Simulation summary

Calculations on a Ga-on-In substitution in c-In2O3 (charge +1, spin 1/2, on the In site with 6 O at a mean 2.18 Å, about C1 symmetry, nucleus: In with 6 O at 2.12 to 2.32 Å, 4.85 Å from the atom with the most spin) with hybrid DFT (HSE06) (remark: the isotropic part lacks core polarization) yield an A_iso(¹¹⁵In) of -63.2 MHz and an anisotropic ¹¹⁵In hyperfine interaction constant b (A∥ = a + 2b) of 1.34 MHz. Calculations on D019 Mg0.25Cd0.75 (P63/mmc) (geometry optimized at the r²SCAN level) with HSE06 + Boltzmann transport with a constant mean free path (remark: not checked against measurements) yield a transverse orbital magnetoresistance ratio averaged over three axes for field times mean free path of 100 T nm of 5.4 %, a transverse orbital magnetoresistance ratio averaged over three axes for field times mean free path of 1000 T nm of 110 %, an orbital contribution to the longitudinal magnetoresistance at Bλ = 100 T nm, averaged over x, y and z of 2.9 % and an orbital contribution to the longitudinal magnetoresistance at Bλ = 1000 T nm, averaged over x, y and z of 38 %. Calculations on an O atom (bonded to 2 In and 1 Zn; 3.96 Å from the defect) at interstitial H (charge -1; as a hydroxyl; nearest metals Zn at 2.3 Å, In at 2.6 Å, In at 2.8 Å, Zn at 2.9 Å and In at 2.9 Å) in amorphous phase of In-Ga-Zn-O with 5:1:6 cation stoichiometry with DFT (r2SCAN) (remark: such values missed their lab check; a learned potential made the glass; it may ionize in a larger cell; metals trap two of the electrons, and in HSE06 such forms are almost never as stable as charge +1) yield a ¹⁷O C_Q of 3.13 MHz and a quadrupole asymmetry parameter η of 0.60. With PBEsol ΔSCF on r²SCAN geometries, we obtain for a defect pair of N at a substitutional site and Ge at a substitutional site in diamond cubic Si (charge -1, atom: Si with 1 N at 1.83 Å and 3 Si at 2.35 to 2.43 Å, 1.8 Å from the defect) (remark: such values missed their lab check; one k-point can split like atoms by about 0.3 eV; the frozen core may make Si's shifts 10 to 20% too large) a change in silicon 2p binding energy from its perfect-crystal value of 0.57 eV. With ωB97M-V//r²SCAN+rVV10, we obtain for the reaction [C2H3O2]* + Ru(EtCp)2 → EtCp* + [C2H3O2]Ru(EtCp) (Ru(EtCp)2 = bis(ethylcyclopentadienyl)ruthenium) at a full inhibitor layer of acetic acid (bound by AcOH + OH* → C2H3O2* + H2O; 0.7 per nm²) on methylated a-SiO2 slab modeling SiOCH, bearing 2.8 Si-CH3 groups and 1.4 OH groups per nm² (slab cell with a surface area of 1.45 nm²) (remark: not checked against measurements; a higher saddle may lie on the way; from a constrained structure, not a true saddle; one patch of a glass that a learned potential made; the slab may have a lower form) a transition-state energy relative to the separated reactants of 2.54 eV and a barrier height measured from the adsorbed state of 3.33 eV. With r²SCAN+rVV10, we obtain for a free-standing (100) slab of polar orthorhombic (Pca21) HfO2 with 6 cation layers (polar along c, each face carrying 2 HF per 25 Å² surface cell) (remark: not checked against measurements) a film-center polar displacement along the bulk polar direction divided by the bulk polar displacement of 100 %, a magnitude of the in-plane cation–anion polar displacement at the film center of 0.286 Å and an out-of-plane cation–anion polar displacement magnitude δ⊥ at the film center of 0.000 Å. Calculations on a Zn atom (neighbours O at 1.91, 1.91 and 1.92 Å; H at 1.80 Å; nearest metal Zn at 2.84 Å; 1.8 Å from the defect) at an O vacancy holding two H (charge +1; as two H on metals; the missing O was bonded to 1 In and 3 Zn; nearest metals In at 1.9 Å, Zn at 2.1 Å, Zn at 2.2 Å, Zn at 2.4 Å and In at 3.3 Å) in a-InZnO (In:Zn = 1:3) with LAK on r²SCAN geometries (remark: a learned potential made the glass; the structure isn't a minimum in HSE06; this form is never the stable one in HSE06) yield a Ns↑ − Ns↓ in the atom's PAW sphere of -0.007 electrons, a p-electron spin moment of the atom within its PAW sphere of 0.010 electrons and a net spin of d character in the atom's projector augmented-wave sphere of 0.042 electrons. With RPBE ΔSCF on r²SCAN+rVV10 geometries, we obtain for a C atom (bonded to 3 H and Si; one of 3 alike) of intact adsorbed SiMe3Cl on clean NiSi(010) (Pnma setting, b the shortest axis) (adsorption density 0.89 nm⁻²) (remark: not checked against measurements; the thin slab distorts; the surface is metastable, as it has a lower form; at best metastable, as a reacted form is lower; the hole is probably overscreened in this small cell) a ΔBE(C 1s) vs. C bonded to 3 H and Si in Me3SiCl(g) after adding Φ of the adsorbate-free surface of -0.97 eV. Calculations on Si substituting for Al at the RuAl(110)/Ta-terminated WC-type TaN(0001) coincidence interface (1.51 nm² of interface per solute atom, surface cell ratio 6:10, relative rotation 24.7°, residual TaN strain 1.6% / -0.5%) with DFT (PBEsol) (remark: the same calculation in r2SCAN missed its lab check; an idealized interface, with no sites tried inside the TaN; the conductor would break within itself first) yield a Rice-Wang change in cleavage work per impurity atom (negative when embrittling), impurity left on the TaN side of the cleaved interface of 3.61 eV. With binary-encounter-Bethe (BEB) theory on Hartree-Fock orbitals with an ωB97M-V threshold, we obtain for gaseous Zr(OMe)4(NH3) (name: amminetetramethoxozirconium) (remark: not checked against measurements; Hartree-Fock's electronic state may differ from DFT's) a maximum total ionisation cross section by electron impact of 25.1 Å² and an electron energy at the ionization cross section maximum of 84 eV. Calculations on SiH3I(ads) → SiH3(ads) + I(ads) on Si-terminated tetragonal WSi2(112) with rev-vdW-DF2 (remark: this method missed its lab check) yield an activation energy (Ea) relative to the adsorbed reactant state of 0.11 eV and a saddle-point energy with respect to the gaseous reactant of -0.38 eV. Calculations on HOCl-induced Ge–Ge bond oxidation in a GeH2(GeH3)-GeH3 cluster modeling elemental Ge under aqueous conditions (etchant conc. 1 M, single-step oxidation, 3 added explicit H₂O) with r²SCAN-D4/SMD//B3LYP-D4 (remark: this method missed its lab check; B3LYP-D4 and ωB97M-V disagree, so the saddle may be misplaced; ωB97M-V's barriers for Ge and SiGe are far above those from measured etch rates) yield a ΔG‡(25 °C, largest rise from reactants or any earlier minimum) of 90.0 kJ/mol and a base-10 logarithm of the per-bond Eyring rate in s⁻¹ at 25 °C and an etchant concentration of 1 mol L⁻¹ of -3.0. Calculations on CF3COOH adsorbed on pristine Ru(0001) (slab cell with a surface area of 1.01 nm²) with optB88-vdW//r²SCAN+rVV10 (remark: not checked against measurements) yield an energy change on adsorption of the intact molecule (negative if bound) of -1.12 eV. With DFT (r2SCAN), we obtain for the Σ7 (21-30) twin boundary in WC-type MoP a largest interstitial void radius, measured to the nearest nucleus of 2.11 Å. Calculations on gaseous TaCl(OH) (name: chloro(hydroxo)tantalum) with r²SCAN-D4//ωB97X-D3(BJ) (remark: not checked against measurements; a ground state's spin is unsure) yield an ionization energy without geometry relaxation of 7.58 eV, an AIE of 7.22 eV, an EA_v of 0.77 eV, an EA_adiab of 0.78 eV and a first VDE of the corresponding monoanion of 0.82 eV. Calculations on Sc-doped, O-deficient Pca2_1 ZrO2 with Sc on 6.25% of cation sites and O vacancies on 1.56% (charge-compensating) plus 3.12% (uncompensated) of the O sites (σ = 0, Zr30Sc2O61 SQS (one configuration), monodomain, direction 1 = longest axis, direction 3 = +P defined from the fluorite structure) with hybrid DFT (HSE06) (remark: not checked against measurements) yield an elastic constant C44 of 80 GPa, an elastic constant C55 of 72 GPa and an elastic constant C66 of 104 GPa.